According to r2SCAN, Sc8C2O (C2/m, no. 12) has an elastic tensor component C46 of -18.3 GPa.